orthorhombic hafnium oxide (HfO2) (#29), yttrium on the hafnium site (Y(Hf)), q = 0, S = 1/2, approximately C1 symmetry; PBEsol on HSE06 geometries (remark: a lower, rearranged state exists; the defect's images may have set the spin's place; the electron may be partly the host's own); net spin on all the Hf atoms: -0.03 electrons; net spin on all the O atoms: 1.03 electrons; net spin on all the Y atoms: 0.00 electrons